Simulation summary

1. tetragonal CoPdPt2 (space group P4/mmm): r²SCAN magnetic moment 0.00 Bohr magnetons per atom
2. rhombohedral MgZnSi2O6 (space group R3): r²SCAN magnetic moment 0.00 Bohr magnetons per atom
3. hexagonal Y7ThB16 (space group P6/mmm): r²SCAN magnetic moment 0.00 Bohr magnetons per atom
4. orthorhombic Y2Ge5 (space group Immm): r²SCAN magnetic moment 0.00 Bohr magnetons per atom
5. Sc2Hf3N6 (space group R-3m): r2SCAN+rVV10 magnetic moment 0.00 Bohr magnetons per atom
6. orthorhombic LaIrS3 (space group Pnma): r²SCAN magnetic moment 0.00 Bohr magnetons per atom
7. triclinic PbMg15Sb8N24 (space group P1): r2SCANh magnetic moment 0.00 Bohr magnetons per atom
8. trigonal Hf4Te9 (space group P-3m1): r2SCAN+rVV10 (remark: the magnetic order is undecided) magnetic moment 0.04 Bohr magnetons per atom
9. trigonal InBO3 (indium borate) (space group P-31c): HSE06 magnetic moment 0.00 Bohr magnetons per atom
10. PbSn3O8 (space group P2/m): r2SCAN+rVV10 magnetic moment 0.00 Bohr magnetons per atom
11. cubic VAsO4 (space group P2_13): r²SCAN magnetic moment 0.00 Bohr magnetons per atom
12. trigonal Sr4Te3Cl2 (space group P-3m1): vdW-DF-cx magnetic moment 0.00 Bohr magnetons per atom
13. Ce2Rh2O7 (space group Fd-3m): r²SCAN magnetic moment 0.00 Bohr magnetons per atom
14. monoclinic CaHgMo2O8 (space group P2_1/c): r2SCAN+rVV10 magnetic moment 0.00 Bohr magnetons per atom
15. orthorhombic SrBeF4 (strontium fluoroberyllate) (space group Cmcm): r²SCAN magnetic moment 0.00 Bohr magnetons per atom
16. tetragonal CsTaN2 (space group I-42d): HSE06 magnetic moment 0.00 Bohr magnetons per atom
17. tetragonal NbPt5Si2 (space group P4/mcc): r2SCAN+rVV10 magnetic moment 0.00 Bohr magnetons per atom
18. Bi3InS6 (space group P21/m): r2SCAN+rVV10 magnetic moment 0.00 Bohr magnetons per atom
19. Zr6Cu3P8 (space group P-6m2): r²SCAN magnetic moment 0.00 Bohr magnetons per atom
20. trigonal V7S13 (space group P-3): r²SCAN (remark: the magnetic order is undecided) magnetic moment 0.45 Bohr magnetons per atom
21. tetragonal La4Zn2O (space group I4/mmm): r²SCAN magnetic moment 0.00 Bohr magnetons per atom
22. W3TeS5 (space group Cmc21): r2SCAN+rVV10 magnetic moment 0.00 Bohr magnetons per atom
23. tetragonal Ru2PtZn2Ga4 (space group I4/mmm): r²SCAN magnetic moment 0.00 Bohr magnetons per atom
24. Li2ThPt3 (space group P6/mmm): r²SCAN magnetic moment 0.00 Bohr magnetons per atom